Computed values

We ran r2SCAN meta-GGA on tetragonal CdPd(110) in P4/mmm, #123 (slab thickness = 10.6 Å) and found that its work function is 4.22 eV. We ran MACE-MPA-0 (machine-learned potential) on indium replacing aluminum (next to 6 Al, 4 Co and 4 Cu) in tetragonal Al5Cu2Ni2Co in P4mm, #99 (sublattice concentration 1/20) and found that its substitution energy is 1.58 eV. We ran PET-OMat-S (machine-learned potential) on Ti4CuGaN2 in P-6m2 and found that its formation energy is -1.09 eV/atom. When a neutral Y interstitial in Y5Au2Sb in I4/mcm (32-atom cell, from the pure elements) is calculated with r2SCAN+D3(BJ), the formation energy is 3.35 eV. We ran PET-OMat-S (machine-learned potential) on orthorhombic Ni4Co8WTaTi2 in Fmm2, #42 and found that its formation energy is -0.25 eV/atom. When Ag substituting for In in Ti2In in I4/mmm (1 in 9) is calculated with DFT (PBEsol), the substitution energy is 0.59 eV. We ran OFR2 on hexagonal Sn2CrHf6 in P-62m, #189 and found that its formation energy is -0.24 eV/atom. We ran N12 on cubic YbB6(110) in Pm-3m, #221 (slab thickness = 14.5 Å) and found that its work function is 4.87 eV. Experiment gives YbB6 (Pm-3m) a work function of 3.13 eV (Richardson constant 2.5 A/cm2K2).